First-principles data

r2SCAN run on Sc6PdAs2Se3 (space group C2/m) finished: wavelength of the reflectance dip = 640 nm, reflectance at the local minimum of the reflection spectrum = 27 %
r²SCAN+rVV10 run on Au2CuGeTe4 (space group I-4) finished: wavelength of the reflectance dip = 600 nm, reflectance at the local minimum of the reflection spectrum = 24 %
r2SCAN run on AgCuZrMg (space group F-43m) finished: wavelength of the reflectance dip = 650 nm, reflectance at the local minimum of the reflection spectrum = 46 %
r2SCAN run on ZnCu3La2Ge4 (space group P-4m2) finished: wavelength of the reflectance dip = 740 nm, reflectance at the local minimum of the reflection spectrum = 47 %
r2SCAN run on AuY3N (space group Pm-3m) finished: wavelength of the reflectance dip = 670 nm, reflectance at the local minimum of the reflection spectrum = 33 %
r2SCAN run on MnWSrP2 (space group I-4m2) finished: wavelength of the reflectance dip = 480 nm, reflectance at the local minimum of the reflection spectrum = 36 %
r2SCAN run on Rh4Sc4Y5 (space group I4/m) finished: wavelength of the reflectance dip = 570 nm, reflectance at the local minimum of the reflection spectrum = 45 %
r2SCAN run on YTiIr (space group P4/nmm) finished: wavelength of the reflectance dip = 540 nm, reflectance at the local minimum of the reflection spectrum = 31 %
r2SCAN run on PdSn (space group P63/mmc) finished: wavelength of the reflectance dip = 720 nm, reflectance at the local minimum of the reflection spectrum = 58 %
r2SCAN run on ZnAuSr (space group Pnma) finished: wavelength of the reflectance dip = 630 nm, reflectance at the local minimum of the reflection spectrum = 51 %
r2SCAN run on BaZn2Ga2 (space group I4/mmm) finished: wavelength of the reflectance dip = 680 nm, reflectance at the local minimum of the reflection spectrum = 42 %
r2SCAN run on Pd3Hf2 (space group Cmcm) finished: wavelength of the reflectance dip = 480 nm, reflectance at the local minimum of the reflection spectrum = 33 %
r2SCAN run on YScAuIn (space group F-43m) finished: wavelength of the reflectance dip = 600 nm, reflectance at the local minimum of the reflection spectrum = 42 %
r2SCAN run on Rh4Ni2Hf2B (space group I4/mmm) finished: wavelength of the reflectance dip = 400 nm, reflectance at the local minimum of the reflection spectrum = 51 %
r2SCAN run on Ga3PdLa (space group Cmcm) finished: wavelength of the reflectance dip = 460 nm, reflectance at the local minimum of the reflection spectrum = 47 %
r²SCAN+rVV10 run on TaSbSe4 (space group C2/m) finished: wavelength of the reflectance dip = 480 nm, reflectance at the local minimum of the reflection spectrum = 31 %
r²SCAN+rVV10 run on RhLaBa (space group R-3m) finished: wavelength of the reflectance dip = 600 nm, reflectance at the local minimum of the reflection spectrum = 43 %
r²SCAN+rVV10 run on Ag3BrCl3 (space group P21/m) finished: wavelength of the reflectance dip = 550 nm, reflectance at the local minimum of the reflection spectrum = 4 %
r2SCAN run on HfZrAsP (space group P63mc) finished: wavelength of the reflectance dip = 400 nm, reflectance at the local minimum of the reflection spectrum = 41 %
r²SCAN+rVV10 run on Hf3ScTe8 (space group R-3m) finished: wavelength of the reflectance dip = 400 nm, reflectance at the local minimum of the reflection spectrum = 21 %
r2SCAN run on Nb12ZnAl3 (space group Pmmm) finished: wavelength of the reflectance dip = 480 nm, reflectance at the local minimum of the reflection spectrum = 53 %
r2SCAN run on SnMgLa (space group P63/mmc) finished: wavelength of the reflectance dip = 550 nm, reflectance at the local minimum of the reflection spectrum = 42 %
r2SCAN run on Ga3CaSr (space group Cmcm) finished: wavelength of the reflectance dip = 430 nm, reflectance at the local minimum of the reflection spectrum = 39 %
r2SCAN run on CoTiY (space group P4/nmm) finished: wavelength of the reflectance dip = 530 nm, reflectance at the local minimum of the reflection spectrum = 43 %
r2SCAN run on GaCuRh2Y4 (space group P4/mmm) finished: wavelength of the reflectance dip = 550 nm, reflectance at the local minimum of the reflection spectrum = 35 %
r2SCAN run on TaTiB2 (space group Amm2) finished: wavelength of the reflectance dip = 450 nm, reflectance at the local minimum of the reflection spectrum = 42 %
r2SCAN run on Ga7MgAc2 (space group P-4m2) finished: wavelength of the reflectance dip = 610 nm, reflectance at the local minimum of the reflection spectrum = 61 %
r2SCAN run on TiPd2Sb (space group P4/mmm) finished: wavelength of the reflectance dip = 650 nm, reflectance at the local minimum of the reflection spectrum = 45 %
r2SCAN run on Ni2AgSi4 (space group R-3m) finished: wavelength of the reflectance dip = 690 nm, reflectance at the local minimum of the reflection spectrum = 44 %
r2SCAN run on IrRh3Ba2Ge4 (space group P-4m2) finished: wavelength of the reflectance dip = 430 nm, reflectance at the local minimum of the reflection spectrum = 41 %
r²SCAN+rVV10 run on Sn5Te4Se (space group I4/mmm) finished: wavelength of the reflectance dip = 480 nm, reflectance at the local minimum of the reflection spectrum = 68 %
r2SCAN run on Ir2MnZr (space group P4/mmm) finished: wavelength of the reflectance dip = 670 nm, reflectance at the local minimum of the reflection spectrum = 51 %